First-principles data

r2SCAN gives an H-decorated regular Ge-Ge bond near the GeO2/Ge(001) interface (1.1 Å into the Ge from interface 1) (remark: one site in one model; the passivant doesn't stay bonded at the defect; not checked against measurements) an energy gained on binding H from an interstitial site 6.3 Å deep in the Ge (positive if bound), with E_F at the Ge valence-band maximum of 1.33 eV.